DFT results

* decomposition of H2O* to OH* + H* on the (10-15) surface of ruthenium precovered with ethylbenzene at 1.8 molecules per square nanometer, 1.69 nm² cell, PhEt: ethylbenzene: r²SCAN+rVV10//rev-vdW-DF2 (remark: the same calculation in rev-vdW-DF2 missed its lab check on clean surfaces' barriers) activation barrier relative to the adsorbed reactant 0.70 eV, reverse activation barrier from the separately adsorbed products 1.69 eV